DFT results

formula; space group; case; theory; remark; result
bare NiAl(110) surface; -; "Br atom (in Br3Si; bonded to Si, and to Al of the surface) of reacted SiBr4 (split into Br3Si (on Al and Ni) and Br (on Al and Ni)), adsorbed at a surface density of 1.08 × 10¹⁴ per cm²"; r2SCAN+rVV10; other products may be lower; "d_Br-Si 2.34 Å; Br–Al bond length to the surface 2.80 Å; z − z(top heavy atom of the adsorbate-free surface) 2.9 Å"
4H-SiC; -; (v_C–As_Si) defect complex, 4H polytype, charge +1, on the C site with 4 Si at 1.88 to 1.90 Å and the Si site with 4 C at 1.89 to 1.90 Å, atom: As with 3 C at 1.97 Å, part of the defect; PBEsol ΔSCF on r2SCAN geometries; such values missed their lab check; As 3d core-level shift with respect to As_Si in the +1 charge state -1.38 eV
dissociation of adsorbed SiBrCl2 into SiCl2* and Br* on Si-terminated Mo3Si(110); -; -; RPBE//rev-vdW-DF2; not checked against measurements; ΔE_rxn (species adsorbed separately) 0.09 eV
α-Ti; -; Mo_Ti center; RPBE; the same calculation in PBEsol missed its lab check; "minimum principal component of the elastic dipole tensor (positive = expansive) -4.8 eV; median of the three elastic dipole tensor eigenvalues (positive when the crystal tends to expand) -1.9 eV; highest principal component of the elastic dipole tensor, P_max (positive for expansion of the host) 2.0 eV"
amorphous SiO2 surface with an OH density of 4.1 nm⁻²; -; reaction O-H* + SiH3(NSi2H6) → O-SiH2(NSi2H6)* + H2, lateral cell area: 1.45 nm²; r2SCAN+rVV10; "this method missed its lab check on barriers; one patch of a glass that a learned potential made; the slab has a lower form"; "Ea from the adsorbed state 1.39 eV; transition-state energy relative to the separated reactants 0.70 eV"
hexagonal GaN; -; (v_N–v_Ga) defect complex, spin-polarized, total moment 1 μB at charge state +1 and 0 μB at charge state 0; DFT (r2SCAN); such values missed their lab check; "free-to-bound emission linewidth at 0 K (electron capture in charge state +1) 0.39 eV; emission linewidth at 0 K for hole capture by the 0 charge state 0.29 eV"
zircon (ZrSiO4); -; v_Si center, q = -3, S = 1/2, approximate Cs symmetry; DD-PBE0 on HSE06 geometries; this charge is never the stable one; "integrated spin density summed over all O sites 1.00 electrons; integrated spin density summed over all Si sites 0.01 electrons; integrated spin density summed over all Zr sites -0.01 electrons"
amorphous HfO2 surface with an OH density of 6.7 nm⁻²; -; "tricarbonyl(trimethylenemethane)ruthenium adsorbed on a full inhibitor layer of aniline (bound by aniline + OH* → C6H6N* + H2O; 4.2 per nm²), lateral cell area: 1.19 nm²"; rev-vdW-DF2//r2SCAN+rVV10; "not checked against measurements; one patch of a glass that a learned potential made"; energy change on adsorption of the intact molecule (negative if bound) -0.43 eV
uncovered Ir(111) surface; -; "reaction ZnEt* → Zn* + Et* (further dissociation; following ZnEt2 → ZnEt* + Et*; the grafted Zn is bonded to three Ir of the surface), 1.02 nm² slab cell"; RPBE//r2SCAN+rVV10; not checked against measurements; "Ea 0.80 eV; reverse activation barrier Ea(rev) 0.26 eV"
gaseous AlMe2(hfac); -; name: (hexafluoroacetylacetonato)dimethylaluminium; binary-encounter-Bethe (BEB) theory on Hartree-Fock orbitals with an ωB97M-V threshold; not checked against measurements; "electron collisional ionisation rate coefficient in a Maxwellian plasma with kT_e = 2 eV 2.6e-16 m³/s; electron collisional ionisation rate coefficient in a Maxwellian plasma with kT_e = 3 eV 2.4e-15 m³/s; electron collisional ionisation rate coefficient in a Maxwellian plasma with kT_e = 5 eV 1.8e-14 m³/s; electron collisional ionisation rate coefficient in a Maxwellian plasma with kT_e = 10 eV 1.1e-13 m³/s"
Ni; Fm-3m, no. 225; F_i center, at the energy minimum of the migration path; RPBE; this method missed its lab check; Ω_rel 16.4 Å³
gas-phase reaction e + SiH2BrI → SiH2Br + I⁺ + 2e; -; -; ωB97M-V//ωB97X-D3(BJ); not checked against measurements; 0 K thermochemical threshold energy 13.42 eV
gas-phase silylation Ir(acac)(CO)2 + SiH4 → Ir(SiH3)(CO)2 + Hacac; -; Hacac: acetylacetone (enol), acac: acetylacetonate; ωB97M-V//ωB97X-D3(BJ); not checked against measurements; enthalpy change at 298 K from the separated reactants to the singlet activated complex of step 2 of 2 116.1 kJ/mol
Mo(CO)6 on W(110) with one threefold-hollow O per two surface W atoms in a (2×1) arrangement; -; not dissociated, surface concentration 0.88E14 cm-2; rev-vdW-DF2; "not checked against measurements; at best metastable, as a reacted form is lower in r2SCAN+rVV10; a bond of the surface opens"; adsorbate binding energy Eb (more negative = stronger binding) -1.01 eV
amorphous Si3N4 with 4.3×10¹⁴ cm⁻² NH2 and 4.3×10¹⁴ cm⁻² NH; -; "reaction [C2H3O2]* + Hf(NMe2)4 → NMe2* + [C2H3O2]Hf(NMe2)3 (Hf(NMe2)4 = tetrakis(dimethylamido)hafnium) at a full inhibitor layer of acetic acid (bound by AcOH + NH2* → C2H3O2* + NH3; 4.3 per nm²), less one molecule per cell,, lateral cell area: 1.16 nm²"; ωB97M-V//r2SCAN+rVV10; "not checked against measurements; its edge-sharing tetrahedra may be unusually reactive; one patch of a glass that a learned potential made; the separated products may be too high; the slab has a lower form"; reaction energy from the separated reactants to the separated products -0.98 eV
Ge2 Re1; C2/m, no. 12; r2SCAN-relaxed structure, b < c < a; LAK + Boltzmann transport with a constant mean free path; "the same calculation in r2SCAN missed its lab check; so anisotropic that a polycrystal's value can lie far from the mean"; "1/(e·abs(mean RH)) at 295 K 4.64 ×10²² cm⁻³; Hall mobility per nanometre of carrier mean free path (T = 295 K) 0.317 cm²/Vs"